Compound, Symmetry, Case, Method, Remark, Result
bilayer of α-In2Se3-type Ga2Se3 (fourfold side down) on α-In2Se3-type Ga2Se3 (fourfold side up) midway between AcBbA BaAcB and AcBbA CbBaC stacking, -, "stacking listed bottom to top, anions in uppercase", HSE06-D3(BJ) on r2SCAN+rVV10 geometries, "not checked against measurements; sensitive to the layer spacing, which this method didn't relax", energy relative to AcBbA BaAcB stacking 20.91 meV per unit cell
indium gallium zinc oxide, No. 10, "Zn_Ga–Zn_Ga, Ga and Zn ordered in rows, charge +1, spin 3/2, about Cs symmetry, nucleus: O with 2 Ga at 1.91 to 2.15 Å and 2 Zn at 1.98 to 2.01 Å, 4.32 Å from the atom with the most spin, mean of 2 alike", hybrid DFT (HSE06), "the sign means little, as η is near 1", ¹⁷O quadrupolar coupling constant CQ -2.56 MHz; quadrupole asymmetry parameter 0.96
the gas-phase ion-pair formation e⁻ + IrOCl4 → IrOCl3⁺ + Cl⁻ + e⁻, -, -, CCSD(T)//ωB97X-D3(BJ), not checked against measurements; some of this molecule's thresholds have a large triples correction, thermodynamic energy threshold E_thr at 0 K 7.81 eV
gas-phase reaction MoOF4 + H2 → Mo(O)HF3 + HF, -, -, transition-state theory on r2SCAN-D4//PBE0-D3(BJ), not checked against measurements, log10 of the pseudo-first-order rate constant in s⁻¹ at 100 Pa of co-reactant and 200 °C -13.2; log10 of the pseudo-first-order rate constant in s⁻¹ at 100 Pa of co-reactant and 300 °C -10.2; log10 of the pseudo-first-order rate constant in s⁻¹ at 100 Pa of co-reactant and 400 °C -8.0
CH2C(C)C(C)CHO + O → CH2C(C)C(C)CO + OH reaction with all species adsorbed on Ru(0001), -, -, r2SCAN+rVV10//rev-vdW-DF2, not checked against measurements, reaction energy for separately adsorbed reactants and products 0.97 eV
α-quartz SiO2, P3221, "B on Si's site, net spin 1 μB at charge 0 and 0 μB at charge -1", DD-r2SCAN, such values missed their lab check, vertical emission energy for radiative capture of an electron by the defect in charge state 0 4.02 eV; vertical optical transition energy for electron ionization at q = -1 8.62 eV; vertical emission energy for radiative hole capture at charge state -1 1.96 eV; vertical absorption energy for exciting a valence band electron to the defect at charge 0 6.56 eV
the gas-phase reaction Ga(nBu)Cl2 → GaHCl2 + C4H8, -, C4H8: 1-butene, transition-state theory on ωB97M(2)//PBE0-D3(BJ), not checked against measurements, "common logarithm of the unimolecular rate coefficient in the high-pressure limit (s⁻¹), 200 °C -6.8; common logarithm of the unimolecular rate coefficient in the high-pressure limit (s⁻¹), 300 °C -3.3; common logarithm of the unimolecular rate coefficient in the high-pressure limit (s⁻¹), 400 °C -0.8"
gas-phase dissociative ionization e⁻ + Ge(NMe2)2 → Ge(NMe2) + NMe2⁺ + 2 e⁻, -, -, ωB97M-V//ωB97X-D3(BJ), "not checked against measurements; a ground state's spin is unsure; the ion is taken intact, though it has a lower isomer", thermodynamic energy threshold E_thr at 0 K 11.70 eV
gas-phase reaction Ta(NtBu)F3 → Ta(NtBu)F2 + F, -, -, ωB97M-V//PBE0-D3(BJ), -, "bond dissociation enthalpy, ΔH_298 621.9 kJ mol⁻¹; Gibbs free energy change of the reaction at 298 K and 1 bar 573 kJ mol⁻¹; Gibbs free energy change of the reaction at 500 K and 1 bar 539 kJ mol⁻¹; Gibbs free energy change of the reaction at 700 K and 1 bar 507 kJ mol⁻¹"
antipolar Pbca phase of HfO2 with Ca substituted on 3.12% of the cation sites and 1.56% of the O sites vacant for charge compensation, -, "epitaxially strained to the (111) plane of the polar phase at +1% biaxial strain, in its own lowest-energy orientation, single Hf31CaO63 SQS", HSE06 on r2SCAN+rVV10 geometries, not checked against measurements, "ΔE_HOMO relative to the polar Pca2_1 film, aligned at the anions -0.08 eV; lowest unoccupied level relative to that of the polar Pca21 film, aligned at the anions 0.29 eV"
Si(111) with one H on each top Si atom, -, "etch step (*Si)3SiH + H2(g) → (*Si)2SiH2 + *SiH (H2 breaking the Si-Si back bond), A = 1.15 nm² per surface cell", r2SCAN+rVV10, -, length of the new Si-H bond in the product (shorter of two) 1.48 Å; length of the new Si-H bond in the product (longer of two) 1.49 Å
wurtzite Ga0.75Sc0.25N with Y on 16.7% of the cation sites, -, "stress-free, one quasi-random Ga28Sc12Y8N48 cell", r2SCAN+rVV10, not checked against measurements, "longitudinal bulk acoustic wave velocity along the c axis, open circuit 6.61 km/s"
Si4O5N2/Si(001), -, O atom (bonded to 2 Si at 1.62 to 1.64 Å with an angle of 131°; 0.2 Å from the defect's centre; 3.2 Å into the amorphous Si4O5N2 from the interface) at an N vacancy (charge -1; 3.0 Å into the amorphous Si4O5N2 from the interface) in a stack, HSE06 ΔSCF, atoms' shifts narrowly missed their lab check; one small model of the interface; atoms move off their sites, XPS binding-energy shift of O 1s from the same atom's defect-free value -0.02 eV
reaction Ti(CH3CH(CH3)O)2(NH2)* + H* → Ti(CH3CH(CH3)O)(NH2)* + CH3CH(CH3)OH* on N/Ti-terminated TiN(100), -, -, harmonic transition-state theory on RPBE//rev-vdW-DF2, "the saddle is only one stage's, and another may be higher; DFT didn't follow the whole path", "base-10 logarithm of the per-site forward rate constant in s⁻¹ at 200 °C and unit coverages -2.5; base-10 logarithm of the per-site forward rate constant in s⁻¹ at 300 °C and unit coverages 0.2; base-10 logarithm of the per-site forward rate constant in s⁻¹ at 400 °C and unit coverages 2.2; log10 of the site-normalized backward rate constant in s⁻¹ at unit coverages, 300 °C 9.2"
Rh + Tl system (two neutral atoms in free space), -, "lowest state identified, spin-unrestricted SCF", scalar-relativistic r2SCAN, -, spin-squared expectation value ⟨S²⟩ at 0.9 Å 0.00; spin-squared expectation value ⟨S²⟩ at 1 Å 2.02; spin-squared expectation value ⟨S²⟩ at 1.1 Å 2.44; spin-squared expectation value ⟨S²⟩ at 1.2 Å 2.05; spin-squared expectation value ⟨S²⟩ at 1.3 Å 0.00; spin-squared expectation value ⟨S²⟩ at 1.4 Å 0.00
"magnesium and titanium co-doped AlN, rocksalt phase, at 25% and 25% of the cation sites, respectively", -, "zero stress, one Al24Mg12Ti12N48 special quasirandom structure (SQS)", DFT-PBEsol, not checked against measurements, cell length a 4.160 Å
ZrO2, P42/nmc, Mo on Zr's site, DD-RSH-CAM, less sure for a partly filled d or f shell; a charge may not be stable, acceptor level (0/-) above Ev 5.45 eV; acceptor level (0/-) below Ec 1.21 eV; double acceptor level (-/2-) above Ev 5.68 eV; double acceptor level (-/2-) below Ec 0.99 eV
Heusler AlScAu2, -, relaxed using the r2SCAN functional, r2SCAN + Boltzmann transport with a constant relaxation time, this method missed its lab check on Hall coefficients for a constant mean free path, "ordinary RH (295 K, B → 0) 0.056 ×10⁻¹⁰ m³/C"
MoO2Br2* → MoOBr2* + O* on Mo(110) with 6.2 × 10¹⁴ O atoms/cm² present beforehand, -, lateral cell area: 1.12 nm², r2SCAN+rVV10//rev-vdW-DF2, "the same calculation in rev-vdW-DF2 missed its lab check on clean surfaces' barriers; the layer rearranges into a higher form than its reference, and a lower one may exist", "energy of the activated complex relative to the reactant in the gas phase -4.21 eV; ΔEa,app (covered − clean), with gas-phase reference states 1.50 eV"
gaseous WO(OMe)2, -, name: dimethoxooxotungsten, ωB97M-V//ωB97X-D3(BJ), -, W 5d character of the orbital vacated on vertical ionization 62 %; W 6s character of the orbital vacated on vertical ionization 33 %; RMS radius of the vertically ionized orbital 1.5 Å
HfO2 in the polar orthorhombic Pca2_1 phase, -, "on a (011) polar-phase template at +3% epitaxial strain, each phase in its own minimum-energy orientation", HSE06 on r2SCAN+rVV10 geometries, not checked against measurements, "ΔE_HOMO relative to the polar Pca2_1 film, aligned at the anions 0.00 eV; lowest unoccupied level relative to that of the polar Pca21 film, aligned at the anions 0.00 eV"
prereaction complex for Al(CH3)3(g) + SiF(OSiH3)3(g) → Al(CH3)2F(g) + Si(CH3)(OSiH3)3(g), -, singlet; second reactant: a molecular model of a fluoride; surface modeled: silica, ωB97X-D3(BJ), -, entropy change from the isolated reactants at 298 K and 1 bar -190.7 J/(mol K); length of the additional Al-O bond between the two reactants 2.06 Å; Al–O Mayer BO (additional inter-reactant bond) 0.33; sum of Hirshfeld atomic charges Σq over the fragment from reactant 1 -0.22 e
an extra Ga atom in amorphous Si3N4, -, mean over cells' lowest sites, DFT (r2SCAN), not checked against measurements; a learned potential made the glass; the guest binds to a flaw of the glass in some cells; charge or spin leaves the guest in some cells, donor level (+/0) above Ev 2.24 eV
wurtzite gallium mononitride, -, "Au_Ga defect, overall spin moment 1 μB when the defect charge is -1, 0 μB when it is -2", DFT (r2SCAN), "such barriers missed their lab check, and real ones can be far lower", classical electron capture barrier at charge -1 from the configuration coordinate diagram 0.01 eV; Marcus barrier height for electron trapping at the defect with charge -1 0.01 eV; Marcus barrier for hole capture in charge state -2 1.10 eV